First-principles data

Formula & Symmetry & Method & Calculated band gap [eV] \\
\hline
SiGeN2O & P2_1 & GW (G₀W₀@PBE) & 5.95 \\